DFT results

Calculations on Ag2Ga2Te3Se (space group C2) with derived from a search for surface states (r2SCAN+rVV10) (remark: may differ on a face or cut of like energy) yield a surface-to-bulk band gap ratio (semilocal DFT) of 100 %.

With DFT (r2SCAN), we obtain for the (112) surface of Be2SnSiP4 (space group I-4) (remark: may be polar) a surface energy σ of 1.2 J m-2.

Calculations on monoclinic HfMoO4 (space group C2/m) with a search for hops corrected in HSE06 (with a learned potential, which alone relaxed some or all structures) yield an energy barrier for interstitial hydrogen migration in three dimensions with the HSE06 hybrid functional of 1.18 eV.

With DFT (r2SCAN), we obtain for CaFe2O4-type BaGd2O4(001) an ionization potential (IP) of 4.6 eV.

Calculations on trigonal Li9AgCd2 (space group P-3m1) with r2SCAN+rVV10 yield a cell volume per atom of 18 Å^3/atom.

With DFT (r2SCAN), we obtain for orthorhombic Ca5Rh14B10 (space group Fmmm) an elastic shear modulus of 101 GPa and a Young modulus of 258 GPa.

Calculations on monoclinic Pb7ZnSn8Te16 (space group Cm) with HSEsol yield a cell volume per atom of 32 Å^3/atom.

Calculations on orthorhombic Mo2NiB2 (molybdenum nickel boride) (space group Immm) with DFT (r2SCAN) yield a formation energy per atom of -0.5 eV per atom.

Calculations on orthorhombic Mn5Co3(110) (space group Cmmm) with DFT (r2SCAN) yield a work function of 3.9 eV.

With DFT (r2SCAN), we obtain for hexagonal LaPd2In(10-12) (space group P63/mmc) a work function of 3.5 eV.

With the study of adsorption in HSE06+D4 (starting from r2SCAN's structures), we obtain for tetragonal Hg2SnSiP4(102) (space group I-42m) a ΔE_ads(CO) at the HSE06-D4 level of -0.89 eV.

With GW (G0W0 from HSE06), we obtain for In2SnTe (space group I-42d) (start: HSE06) a calculated energy gap of 0.3 eV.